Simulation summary

According to B3LYP-D4/C-PCM, the aqueous oxidation of the Si-Si bond of SiH(OSiH3)2-SiH3 (a cluster model of silicon's native oxide) by HO2⁻ (3 further explicit waters, etchant at 1 mol/L, multistep oxidation) (remark: this method missed its lab check) has a Gibbs energy rise at 25 °C (between the two points that set ωB97M-V's barrier) of 18.2 kJ/mol.

At the r2SCAN-D4/SMD//B3LYP-D4 with no outer waters level, the reaction [Fe(H2O)6]²⁺ + C2H6O7P2²⁻ ⇌ [Fe(C2H6O7P2)(H2O)4] + 2 H2O in aqueous solution (ligand, in any protonation state: 1-hydroxyethane-1,1-diphosphonate) (remark: the same calculation in ωB97M-V/SMD missed its lab check; the method's mean absolute error on like measurements is 8.8 log units) shows a log10 of the binding constant at 25 °C of 14.7.